Q: What does HSE06 give for hexagonal BaTaNbO6 (barium tantalum niobium oxide) [P-6c2]?
A: The calculated energy gap is 5.29 eV.

Task: estimate the r2SCAN+D4 result for CH2Cl2·H2O [P21].
Answer: total magnetic moment per atom 0.00 μB/atom

Q: What does r2SCAN+rVV10 give for rhombohedral Cd2RaI4F2 [R-3m]?
A: The total magnetic moment per atom is 0.00 μB/atom.

Q: What does r2SCAN+rVV10 give for orthorhombic MnClF [Pmmn]?
A: The cell volume per atom is 18.6 Å^3/atom.